First-principles data

| Compound | Symmetry | Case | Method | Remark | Result |
|---|---|---|---|---|---|
| Cr-Ga compound CrGa4 | Im-3m | r2SCAN-optimized geometry | r²SCAN | - | product ρλ of resistivity and mean free path (constant mean free path) 109 ×10⁻¹⁶ Ω m² |
| Pd-Al compound PdAl2 | Fm-3m | - | HSE06 | not checked against measurements | product ρλ of resistivity and mean free path (constant mean free path) 7.80 ×10⁻¹⁶ Ω m² |
| platinum cadmium arsenide (Pt5CdAs) | P4/mmm | r2SCAN-optimized geometry | r2SCAN + spin-orbit coupling | - | product ρλ of resistivity and mean free path (constant mean free path, along a) 16.7 ×10⁻¹⁶ Ω m²; product ρλ of resistivity and mean free path (constant mean free path, along c) 17.2 ×10⁻¹⁶ Ω m²; product ρλ of resistivity and mean free path (constant mean free path, from the conductivity's mean over directions) 16.9 ×10⁻¹⁶ Ω m² |
| Zr3Cu4Si6 | I4/mmm | r2SCAN structure | LAK | - | product ρλ of resistivity and mean free path (constant mean free path, along a) 19.1 ×10⁻¹⁶ Ω m²; product ρλ of resistivity and mean free path (constant mean free path, along c) 52.8 ×10⁻¹⁶ Ω m²; product ρλ of resistivity and mean free path (constant mean free path, from the conductivity's mean over directions) 24.2 ×10⁻¹⁶ Ω m² |